First-principles data

- CsCdIBr2(211) surface [P4/mmm]: r2SCAN ionization potential 6.8 eV
- AgHg2InS4 [I-42m]: r2SCAN volume 25 Å³ per atom
- bunsenite (NiO), temperature: 300, grain: 20: r²SCAN+U share of the heat-carrying phonons' scattering that is by four-phonon collisions at 300 K by the Boltzmann equation in r2SCAN+U 9.2 %, free path beyond which half of the heat is carried at 300 K by the Boltzmann equation in r2SCAN+U 161.1 nm
- Ge3Si [I-42d]: r2SCAN shear modulus 60 GPa, Young's modulus 142 GPa
- CaZn2Ti2Ta2O12 [R-3]: HSE06 calculated band gap 5.4 eV
- LaAgO2 [R-3m]: HSE06 calculated least direct gap 4.29 eV, density 5.96 g/cm³, energy above competing phases -23 meV/atom
- Cd2SbAs(001) surface [P212121]: r²SCAN+rVV10 ionization potential 4.6 eV
- GeSiSe2 [P21/m]: r²SCAN+rVV10 formation energy -0.3 eV per atom
- TlAgMn3Te4 [Ima2]: r²SCAN+rVV10 shear modulus 7 GPa, Young's modulus 19 GPa
- Cd4In6Sb12Te [I-43m], temperature: 300, bands: hse06, carriers: electrons, doping: 19: strained cells' stresses (r²SCAN) longitudinal modulus, as AMSET was given it 60 GPa
- Ca9MnO8(AsO4)2 [R-3m]: r²SCAN+U+rVV10 bulk modulus 108 GPa
- Ge3W4S11 [P-3], start: r²SCAN, carriers: holes: G₀W₀@r²SCAN hole mass by G0W0, in the lightest direction 0.55 mₑ, assured density-of-states mass of the holes by G0W0 3.48 mₑ, complexity factor of the holes by G0W0 8.8, assured complexity factor of the holes by G0W0 8.8
- Ni3H2Se [P4/nmm]: r2SCAN density 6.90 g/cm³, cohesive energy 3.64 eV/atom, states at Fermi level 0.647 per eV per atom
- MgMnS2 [Pmn21]: r²SCAN+rVV10 largest atomic moment 4.15 μB, magnetisation 0.00 T, lead of parallel spins over the best other order -98 meV per magnetic atom
- hexagonal Sb2Te [P-3m1]: r²SCAN+D4 width of the hyperbolic range of photon energy 0.00 eV, chroma C* 4, lightness L* 87, redness a* 1, yellowness b* -4, share of sunlight that a flat surface absorbs 33 %
- KUS3 [Pnma]: r²SCAN with independent particles and HSE06's gap, at long wavelengths long-wave birefringence by independent particles 0.149, long-wave refractive index by independent particles 2.34
- Be3GeSiON4(011) surface [Imm2]: r2SCAN (remark: may be polar) surface energy 2.7 J/m²
- KNa2AgAu2Se3 [C2/m]: r²SCANh static dielectric constant 7
- Pd5CuZn3 [P-31m]: r2SCAN net magnetic moment 0.0 μB per atom
- Hf3Ta2Si3B(10-10) surface [P63/mcm]: r2SCAN work function 4.8 eV
- FeGa3 [P42/mnm]: r2SCAN net magnetic moment 0.0 μB per atom
- ReRhSi3 [Pbcn], temperature: 300: Boltzmann equation in r²SCAN mean lattice thermal conductivity at 300 K by the Boltzmann equation in r2SCAN 6.20 W/(m K), lattice thermal conductivity in its worst direction at 300 K by the Boltzmann equation in r2SCAN 5.54 W/(m K), ratio of the best direction's lattice thermal conductivity to the worst's at 300 K by the Boltzmann equation in r2SCAN 1.27, mean width of the phonons, as a share of their frequency, at 300 K by the Boltzmann equation in r2SCAN 1.40 %, share of the lattice thermal conductivity that is tunnelling between modes at 300 K by the Boltzmann equation in r2SCAN 7.00 %
- MgO [Fm-3m], temperature: 300, grain: 20: r2SCAN lattice thermal conductivity in its best direction at 300 K by the Boltzmann equation in r2SCAN 57.99 W/(m K), mean lattice thermal conductivity with one isotope of each element at 300 K by the Boltzmann equation in r2SCAN 66.09 W/(m K), share of the heat-carrying phonons' scattering that is by four-phonon collisions at 300 K by the Boltzmann equation in r2SCAN 10.4 %, free path beyond which half of the heat is carried at 300 K by the Boltzmann equation in r2SCAN 43.1 nm, lattice thermal conductivity along a at 300 K by the Boltzmann equation in r2SCAN 57.99 W/(m K), lattice thermal conductivity along b at 300 K by the Boltzmann equation in r2SCAN 57.99 W/(m K) [measured: thermal conductivity = 42 W/(m K) (ceramic, 293 K, commercial material)]
- BaTaNbSe4 [Pbcm], temperature: 300, mass of: Ba, mass: 226.0: Boltzmann equation in r²SCAN, with Ba's mass set to 226 share of the lattice thermal conductivity that is tunnelling between modes at 300 K by the Boltzmann equation in r2SCAN, with one element's mass changed 1.83 %, share of the heat-carrying phonons' scattering that is by four-phonon collisions at 300 K by the Boltzmann equation in r2SCAN, with one element's mass changed 4.0 %, free path beyond which half of the heat is carried at 300 K by the Boltzmann equation in r2SCAN, with one element's mass changed 51.4 nm, lattice thermal conductivity along a at 300 K by the Boltzmann equation in r2SCAN, with one element's mass changed 4.02 W/(m K), lattice thermal conductivity along b at 300 K by the Boltzmann equation in r2SCAN, with one element's mass changed 1.83 W/(m K), lattice thermal conductivity along c at 300 K by the Boltzmann equation in r2SCAN, with one element's mass changed 3.49 W/(m K)